ωB97X-D3(BJ) gives the exit-channel complex of the gas-phase protolysis RhF6 + (CH3)3CNH2 ⟶ Rh((CH3)3CNH)F5 + HF (quartet) a separation of the hydrogen and fluorine atoms between which the reaction forms a bond of 0.96 Å and a H-F Mayer bond order (bond formed by the reaction) of 0.88. ωB97X-D3(BJ) gives the reactant complex of the gas-phase protolysis Ir(NH2)F5 + NH3 → Ir(NH2)2F4 + HF (quartet) a separation of the hydrogen and fluorine atoms between which the reaction forms a bond of 1.74 Å and a H-F Mayer bond order (bond formed by the reaction) of 0.08.